| Formula | Space group | Case | Method | Remark | Result |
|---|---|---|---|---|---|
| scandium digermanide (ScGe<sub>2</sub>) | Cmcm, orthorhombic | (010) facet | r2SCAN | - | vacuum work function 4.89 eV |
| Sc<sub>3</sub>Ti<sub>5</sub>N<sub>8</sub> | R-3m, rhombohedral | - | r2SCAN | - | heat of formation -2.03 eV per atom |
| Nd<sub>3</sub>Te<sub>4</sub> | I-43d, cubic | - | fully quasi-harmonic phonons in HSE06 (with r²SCAN's k-mesh correction) | - | full-QHA orientation-averaged linear expansion coefficient α<sub>L</sub> at room temperature with the HSE06 hybrid functional 28.1 ppm/K |
| ordered Mg<sub>0.2</sub>Hg<sub>0.8</sub>Te | I-4m2, tetragonal | - | r2SCAN | - | electron-phonon coupling strength calculated with r2SCAN at a hole concentration of 0.1 per atom 0.27; r2SCAN ω<sub>ln</sub> for hole doping of 0.1 per atom 4.8 meV; anisotropic T<sub>c</sub> at a doping of 0.1 holes per atom (r2SCAN) 0.0 K; superconducting critical temperature T<sub>c</sub> at a hole concentration of 0.1 per atom in r2SCAN 0.0 K |
| TiTa<sub>2</sub>Mo | Immm, orthorhombic | - | r²SCAN+rVV10 | - | crystal density 12.38 g cm⁻³; E<sub>hull</sub> (compound itself excluded from the hull) 55 meV/atom; cohesive energy per atom 6.96 eV per atom; N(E<sub>F</sub>) 1.00 per eV per atom |
| Sc<sub>3</sub>MgRh<sub>4</sub> | R-3m, rhombohedral | - | phonons alone in r²SCAN, at 300 K | - | electron mean free path λ (300 K) 30.4 nm; resistivity due to electron-phonon scattering at room temperature 5.22 μΩ·cm |
| La<sub>4</sub>ZnTe<sub>3</sub> | Cmmm, orthorhombic | - | r²SCAN+rVV10 | - | net spin moment 0.00 μ_B/atom |
| La2Au3Al4Ge | P-4m2 | - | r2SCAN | - | crystal density 8.42 g cm⁻³; E<sub>hull</sub> (compound itself excluded from the hull) 0 meV/atom; cohesive energy per atom 4.42 eV per atom; N(E<sub>F</sub>) 0.34 per eV per atom |
| Ca<sub>5</sub>As<sub>3</sub> | P6<sub>3</sub>/mcm, hexagonal | - | r²SCAN+rVV10 | the magnetic order is undecided | net spin moment 0.12 μ_B/atom |
| Sc<sub>3</sub>N<sub>2</sub> | R-3m, rhombohedral | - | r2SCAN | - | largest local moment 0.12 μB; saturation magnetic polarisation J<sub>s</sub> 0.00 T; absolute DOS spin polarization at E<sub>F</sub> 0.00 %; energy by which FM order is favored over the best competing order -37 meV per magnetic atom |
| NdPdBi<sub>2</sub> | P4/nmm, tetragonal | - | r²SCAN+rVV10, with independent particles | - | extinction coefficient k of the film at 193 nm 2.13; optical constant n of the film at a wavelength of 193 nm 1.49 |
| barium triselenide (BaSe<sub>3</sub>) | P-42<sub>1</sub>m, tetragonal | (102) facet | r²SCAN+rVV10 | - | surface energy 0.54 J/m^2 |
| Cu<sub>2</sub>Ga<sub>2</sub>SeS<sub>3</sub> | C2, monoclinic | - | AMSET without the carriers' screening of phonons (r²SCAN's bands fitted to HSE06's, with spin-orbit coupling) | - | polar optical phonon (POP) fraction of intrinsic hole scattering at 900 K 96 %; AMSET peak σS² along the most favorable axis divided by σS² along the least favorable axis at equal p-type doping and 900 K 1.0; maximum p-type power factor along the best axis at 900 K from AMSET 28.7 μW/(cm K²); AMSET electrical conductivity at 900 K for a hole concentration of 10¹⁹ cm⁻³ 15 S/cm; hole mobility at p = 10¹⁹ cm⁻³ and 900 K (AMSET) 9 cm² V⁻¹ s⁻¹ |
| chalcopyrite MgSnAs<sub>2</sub> | - | - | r²SCAN, from the elastic constants | - | longitudinal sound velocity v<sub>l</sub> (polycrystalline average) 4.44 km/s; v<sub>t</sub> (polycrystal) 2.38 km/s; θ<sub>D</sub> from the elastic constants C<sub>ij</sub> 259 K |
| SiAsN<sub>3</sub> | P2<sub>1</sub>, monoclinic | - | r2SCAN | - | modulus of rigidity 90 GPa; Young's modulus of elasticity 215 GPa |
| PdAu<sub>7</sub> | Fm-3m, cubic | - | r2SCAN | - | modulus of rigidity 25 GPa; Young's modulus of elasticity 72 GPa |
| Ba<sub>4</sub>Nb<sub>2</sub>O<sub>9</sub> | P6<sub>3</sub>/m, hexagonal | (10-10) facet | r2SCAN | - | surface energy 0.84 J/m^2 |
| SrAgIn<sub>4</sub> | Cmcm, orthorhombic | - | r2SCAN | - | ρ<sub>ph</sub>(300 K) along the best-conducting direction (r2SCAN) 22.94 μΩ·cm; ρ<sub>max</sub>/ρ<sub>min</sub> over crystal directions in r2SCAN 1.59; r2SCAN electron-phonon resistivity at 77 K in the Ziman approximation 6.46 μΩ·cm; r2SCAN relative temperature coefficient of the electron-phonon resistivity, d(ln ρ)/dT, at room temperature 0.340 % per K; electron transport lifetime τ<sub>tr</sub> at room temperature (Drude model, r2SCAN) 8.1 fs; r2SCAN plasma frequency 4.58 eV |
| Co<sub>2</sub>Al<sub>3</sub> | I4/mmm, tetragonal | - | r2SCAN | - | computed band gap E<sub>g</sub> 0.00 eV |
| Nb<sub>4</sub>Ru | C2/m, monoclinic | - | r2SCAN | - | crystal density 9.23 g cm⁻³; E<sub>hull</sub> (compound itself excluded from the hull) 59 meV/atom; cohesive energy per atom 6.55 eV per atom; N(E<sub>F</sub>) 0.71 per eV per atom |
| CuPt-ordered GaAs<sub>0.5</sub>P<sub>0.5</sub> | - | - | r2SCAN | - | heat of formation -0.48 eV per atom |
| Ba2GeAs2 | P21/c | (11-1) surface | r2SCAN | - | surface energy 0.48 J/m^2 |
| lithium lead indium oxide LiPbInO4 | Imma | (121) facet | r2SCAN | may be polar | surface energy 1.08 J/m^2 |
| Zr<sub>3</sub>AlN | Cmcm, orthorhombic | - | r²SCAN, from the optical spectrum | - | conduction-electron plasma energy 3.73 eV |
| Bi3O2S3 | I4/mmm | - | the Bethe-Salpeter equation for an X-ray absorption spectrum (on r²SCAN's bands) | at one of S's 3 sites | X-ray absorption cross section at the first maximum of the sulfur K edge from the Bethe–Salpeter equation 0.22 Mb |
| Zr<sub>3</sub>WN<sub>6</sub> | Ia-3, cubic | - | DD-r²SCANH with spin-orbit coupling | - | computed band gap E<sub>g</sub> 1.77 eV |
| Tb<sub>2</sub>PtAl<sub>6</sub>Si<sub>4</sub> | R-3m, rhombohedral | - | r²SCAN, with independent particles | - | extinction coefficient k of the film at 365 nm 2.60; optical constant n of the film at a wavelength of 365 nm 2.84 |
| HgSn3SbP | P21/m | - | r²SCAN+rVV10, for the best-conducting or the mean polarisation | above a zero of ε1 at 0.70 eV that is too damped to count | energy ħω_pl of the lowest plasma resonance (highest-conductivity or mean polarisation) 13.77 eV |
| YInTe<sub>2</sub> | R-3m, rhombohedral | - | HSE06 | - | ε<sub>s</sub> 24.9 |
| beta′-AgZn | Pm-3m | - | r2SCAN | - | crystal density 9.29 g cm⁻³; E<sub>hull</sub> (compound itself excluded from the hull) 17 meV/atom; cohesive energy per atom 2.20 eV per atom; N(E<sub>F</sub>) 0.23 per eV per atom |
| CuInGeSe<sub>4</sub> | I-4, tetragonal | - | r2SCAN | - | crystal density 5.22 g cm⁻³; E<sub>hull</sub> (compound itself excluded from the hull) -5 meV/atom; cohesive energy per atom 3.36 eV per atom |
| MgSnAsP | Cc, monoclinic | - | HSE06 | - | computed E<sub>g</sub> (direct) 1.64 eV; computed fundamental gap including spin–orbit effects 1.59 eV |